Simulation summary

Q: What does r2SCAN+rVV10 give for the restructured bare (0001) surface of β-Si3N4 following adsorption of 5.3 hydrogen atoms per square nanometer (lateral cell area of 1.50 nm²) (remark: a rebuilt layer, which a real surface needn't reach; from a provisional projection)?
A: The pre-modification mean ICOHP of the back bonds to N that survive, at surface Si that becomes bonded to 1 added H is -8.61 eV and the mean ICOHP of the intact Si–N back bonds after modification, for surface Si bonded to 1 added H is -7.61 eV.

Task: estimate the r2SCAN ΔSCF on r2SCAN+rVV10 geometries result for a C atom (bonded to 3 H and S) of intact adsorbed MeSH on hydroxylated anatase TiO2(001) slab with 4.7 terminally bound OH per nm² of surface (areal coverage of 0.78 per square nanometer) (remark: not checked against measurements; the real surface's full reconstruction is left out).
Answer: core-level C 1s binding-energy shift (relative to C bonded to 3 H and S in gaseous MeSH) -0.79 eV, initial-state part of the C 1s shift (relative to C bonded to 3 H and S in gaseous MeSH) 0.68 eV and final-state (screening) part of the C 1s shift (relative to C bonded to 3 H and S in gaseous MeSH) -1.47 eV

Task: estimate the r²SCAN result for Os (P63/mmc) (in shear on (0001) along [2-1-10], other stresses relaxed) (remark: past the first instability in r2SCAN).
Answer: lowest phonon frequency at 10.5% shear strain (small-supercell wavevectors, translational modes excluded, negative if imaginary) -2.29 THz and lowest phonon frequency at 14% shear strain (small-supercell wavevectors, translational modes excluded, negative if imaginary) -3.69 THz

Q: What does ωB97X-D3(BJ) give for the reactant-side complex (gas-phase ligand exchange, TiH2Cl2 + BH3 → TiH3Cl + BH2Cl) (calculated as a singlet)?
A: The Ti-Cl bond length (bond that breaks during the reaction) is 2.18 angstrom, the Mayer bond order for the titanium–chlorine bond that undergoes cleavage in the reaction is 1.17, the B-H bond length (bond that breaks during the reaction) is 1.28 angstrom, the Mayer bond order for the boron–hydrogen bond that undergoes cleavage in the reaction is 0.63, the Ti-H internuclear distance for the bond formed in going from reactants to products is 1.88 angstrom and the Ti-H Mayer bond order (bond formed by the reaction) is 0.34.

Q: What does harmonic transition-state theory on optB88-vdW//rev-vdW-DF2 give for WBr5* + H* → WBr4* + HBr* on Si-terminated tetragonal WSi2(112) at a precoverage of 7.2 H/nm² (simulation cell of 1.24 nm² in the surface plane) (remark: the same calculation in rev-vdW-DF2 missed its lab check on clean surfaces' barriers; the layer rearranges into a higher form than its reference, and a lower one may exist; the barrier may be too high, as the path starts above the reactants' lowest state; may be too fast, as any rise to the separated fragments isn't counted)?
A: The log10 of the forward rate constant in s⁻¹ at 200 °C, per site at unit coverages is -8.5, the log10 of the forward rate constant in s⁻¹ at 300 °C, per site at unit coverages is -4.7 and the log10 of the forward rate constant in s⁻¹ at 400 °C, per site at unit coverages is -2.0.

Task: estimate the ωB97M-V/SMD//B3LYP-D4 result for Ge-O bond scission in GeF3-OSi(OH)3 (Ge silicate cluster model) by aqueous HF in the presence of H3O⁺ (associative reaction path, 1 M etchant as a preformed complex, 3 added explicit waters) (remark: this method missed its lab check; in ωB97M-V/SMD it lies below a neighboring minimum, so is no barrier from that side).
Answer: Gibbs free energy of the fourth transition state (H transfer) relative to the separated reactants at 25 °C -20.2 kJ/mol

Q: What does PBEsol give for Ru45Ta30N25 with an amorphous structure (from a melt-quench simulation) (remark: a learned potential made the glass)?
A: The characteristic distance from N to its nearest N neighbour is 2.69 angstrom, the typical N-to-nearest-Ta distance is 2.06 angstrom, the typical N-to-nearest-Ru distance is 2.09 angstrom, the characteristic distance from Ta to its nearest Ta neighbour is 3.01 angstrom, the typical Ta-to-nearest-Ru distance is 2.62 angstrom and the characteristic distance from Ru to its nearest Ru neighbour is 2.55 angstrom.

Task: estimate the one-shot HSE06 on r2SCAN+rVV10 orbitals and geometries result for an unsupported w-GaN(10-10) film (P6_3mc, 6 cation layers) (surface cell: 2 × 1, adsorbates: none) (remark: not checked against measurements; the k-mesh can miss a band edge).
Answer: ionisation potential averaged over the two faces 6.50 eV, mean electron affinity of the two faces 3.63 eV and computed bandgap energy (counting any surface states) 2.9 eV

Task: estimate the HSE06 result for a hafnium–nitrogen defect pair (Hf_La–N_O) in A-La2O3 (charge +1, spin 1/2, on the O site with 6 La at a mean 2.73 Å, about C1 symmetry, nucleus: La with 7 O at 2.35 to 2.85 Å, 4.83 Å from the atom with the most spin) (remark: this charge is never the stable one; the isotropic part lacks core polarization).
Answer: isotropic HFCC for lanthanum-139 9.53 MHz and axial component T of the ¹³⁹La A-tensor (A∥ = a_iso + 2T) 1.54 MHz

Task: estimate the r2SCAN on HSE06 geometries result for C on Al's site next to Ca on Al's site in alpha-Al2O3 (R-3c) (charge -3, spin 1/2, about C1 symmetry, nucleus: O with 1 C at 1.41 Å, 2 Al at 1.85 to 1.92 Å and 1 Ca at 2.12 Å, 1.41 Å from the atom with the most spin) (remark: in a test radical the isotropic part was over 25% off the all-electron value).
Answer: isotropic ¹⁷O hyperfine constant A_iso -26.2 MHz and ¹⁷O dipolar hyperfine coupling T (A∥ = a_iso + 2T) -11.0 MHz

Q: What does HSE06 give for V_P near the interface of Al2O3 with the In-terminated (001) face of InP (1.9 Å into the InP from interface 2, the lower cation-terminated (001) face of InP against Al2O3, at a site bonded to 4 In) (remark: one site in one model; the defect moves or rebonds away from this site; this method missed its lab check)?
A: The isotropic hyperfine coupling constant A_iso of the 115In nucleus with the most spin density, charge state +2 is 6344.6 MHz.

Task: estimate the r2SCAN with a full core hole result for an O atom (neighbours Ga at 1.81 Å (which has 4 O), Ga at 1.83 Å (4 O), In at 2.21 Å (5 O)) in amorphous InGaO_x (In/Ga = 1/2) (sample 3, generated by quenching, no defect introduced, smeared by 1 eV, energy axis anchored to the peak position measured for ZnO) (remark: not checked against measurements; a learned potential made the glass).
Answer: maximum cross section σ_max of the sole O K-edge absorption peak 1.27 Mb

Q: What does r2SCAN+rVV10 give for SiMe2Cl2 adsorbed on bare monoclinic ZrO2(-111) (coverage 0.75 per nm², intact) (remark: not checked against measurements; at best metastable, as a reacted form is lower in r2SCAN+rVV10)?
A: The E_ads (negative for stable adsorption) is -0.87 eV.

Q: What does RPBE give for F interstitial at the (10-12) twin boundary in WC-type TaN (0.69 nm² per solute atom) (remark: not checked against measurements)?
A: The minimum segregation energy over all sites, referenced to an interstitial site in bulk TaN (negative = attractive) is -3.17 eV.

Task: estimate the rev-vdW-DF2 result for the elementary step SiH3Cl* → H* + SiH2Cl* on an Si-terminated MnP-type RhSi(011) slab (lattice setting b < a < c) carrying 12.6 preadsorbed Si per nm² (simulation cell of 1.58 nm² in the surface plane) (remark: the search may have missed a lower arrangement of the layer).
Answer: Si-H bond length in the transition state (breaking bond) 1.68 angstrom, imaginary frequency of the transition state (magnitude, rigid slab) 115 cm-1, net Bader charge of the adsorbate at the transition state -0.28 e and ZPE correction to E_a,fwd -0.08 eV

Task: estimate the harmonic transition-state theory on rev-vdW-DF2 result for the reaction SiBr* + H* → HBr* + Si* on Si/Ti-terminated C54-TiSi2(131) (axes a < b < c) (remark: this method missed its lab check on barriers; a lower minimum lies just before the saddle; the saddle is mainly another motion than the bond's breaking).
Answer: log10 of the forward rate constant in s⁻¹ at 200 °C, per site at unit coverages 10.0, log10 of the forward rate constant in s⁻¹ at 300 °C, per site at unit coverages 10.6 and log10 of the forward rate constant in s⁻¹ at 400 °C, per site at unit coverages 11.1

Task: estimate the RPBE//rev-vdW-DF2 result for a single H atom bound to the Al/Rh-terminated RhAl(110) slab already bearing 3.0 Cl adatoms per nm² (simulation cell of 1.01 nm² in the surface plane) (remark: the same calculation in rev-vdW-DF2 missed its lab check on clean surfaces).
Answer: ΔE_form, H2(g) reference -0.40 eV and ΔΔE_ads vs. clean surface (positive = weaker binding) -0.04 eV

Q: What does ωB97M-V//ωB97X-D3(BJ) give for gaseous Co(acac)(C4H6)⁺ (quartet, cation of: (acetylacetonato)(butadiene)cobalt) (remark: a ground state's spin is unsure)?
A: The change in electronic energy from quartet to doublet is 0.09 eV.

Task: estimate the RPBE result for an isolated Co atom adsorbed at the B-type ledge of Ti(0001) (triangular microfacet geometry) (remark: the same calculation in r2SCAN+rVV10 missed its lab check on metal adatoms).
Answer: adsorption energy at the base of the step, with respect to an isolated atom (negative means binding) -4.745 eV

Q: What does r2SCAN on r2SCAN+rVV10 geometries give for a C atom (in C3H5O2; bonded to 3 H and C) of reacted EtCOOH (split into C3H5O2 (on Hf) and H (on O)) on bare monoclinic HfO2(-111) (coverage 0.76 per nm²) (remark: other products may be lower)?
A: The net Bader charge of the carbon atom in the ground state is 0.00 e, the Bader charge on core-ionised C, counting the hole's positive charge is -1.10 e and the adsorbate's uptake of Bader electrons in response to core ionisation (overstates the charge transfer) is 0.11.

Task: estimate the r²SCAN result for a Ga atom (bonded to 4 O; 3.80 Å from the defect) at interstitial H (charge -1; as H on metal; nearest metals Zn at 1.6 Å, Zn at 1.8 Å, Zn at 2.6 Å, Ga at 2.9 Å and Ga at 3.4 Å) in a-InGaZnO (In:Ga:Zn = 1:3:6) (remark: such values missed their lab check; a learned potential made the glass; usually not the lowest form at this charge; includes a lasting rearrangement of the glass).
Answer: ⁷¹Ga quadrupole coupling constant (C_Q) 13.9 MHz and EFG asymmetry parameter η 0.59

Q: What does r2SCAN+rVV10 give for the etch step *Pd + *Cl → PdCl(g) (the Pd is an adatom, and takes Cl from the terrace) on Pd(111) with its terrace covered by 1.0 Cl per nm² (lateral cell area of 1.05 nm²) (remark: r2SCAN+rVV10's magnetism here may be an artefact; the saddle may be that of another motion)?
A: The r(Pd-Cl) at the TS, bond formed is 3.34 angstrom, the Pd-Cl distance at the transition state, a bond that the reaction breaks, shorter of two is 2.47 angstrom, the Pd-Cl distance at the transition state, a bond that the reaction breaks, longer of two is 2.47 angstrom and the lower-bound estimate of the imaginary harmonic frequency at the transition state is 37 cm-1.

Task: estimate the optB86b-vdW on r2SCAN geometries result for substitutional cadmium on the platinum site in PtAl2 (No. 225) (rich limits from the elemental reference phases or the onset of spontaneous vacancy formation, neglecting secondary compound phases) (remark: not checked against measurements).
Answer: Cd impurity formation energy in the Pt-rich limit, referenced to bulk Cd 3.14 eV and Cd impurity formation energy in the Al-rich limit, referenced to bulk Cd 0.49 eV

Task: estimate the r2SCAN with half a core hole result for an O atom (neighbours Ga at 1.87 Å (which has 5 O), Ga at 1.90 Å (4 O), Ga at 1.93 Å (5 O)) in amorphous form of Ga2O3 (sample 8, generated by quenching, no defect introduced, smeared by 1 eV, energy axis anchored to the peak position measured for ZnO) (remark: such values missed their lab check; a learned potential made the glass).
Answer: E_onset (O K-edge, σ = 0.25 Mb) 532.87 eV, absorption-weighted mean photon energy ⟨E⟩ at the O K edge from 528 to 548 eV 539.39 eV, O K-edge XAS peak position (1st of 3 peaks) 535.1 eV, O K-edge absorption peak energy (2nd of 3 peaks) 540.5 eV and E_peak (O K-edge absorption, peak 3 of 3) 542.7 eV